| compound | space group | case | functional | remark | result |
|---|---|---|---|---|---|
| Al4Sb3As | P-43m | Si on Al's site, an ordered alloy | DD-RSH-CAM | this method missed its lab check | most positive stable charge 1 e; lower limit of the stable charge states 0.00 e |
| orthorhombic Sb2Se3 | Pnma | F on Se's site, on the 4c site with 3 Sb neighbours at a mean 2.87 Å | r2SCAN+rVV10 with HSE06 band edges | a further charge may be stable; this method missed its lab check | most positive stable charge 1 e; lower limit of the stable charge states -1 e |
| BiSbTe3 | P2/m | W on Sb's site, an ordered alloy | HSE | a charge may not be stable; a further charge may be stable; this method missed its lab check | most positive stable charge 1 e; lower limit of the stable charge states 0.00 e |
| Al8SbAs7 | F-43m | Pb_Al defect, ordered alloy, 16e site, 4 As neighbours at a mean 2.48 Å | HSE | this method missed its lab check | most positive stable charge 1 e |
| Ga3AlP4 | P-43m | Cl on P's site, an ordered alloy | HSE | - | most positive stable charge 2 e; lower limit of the stable charge states 0.00 e |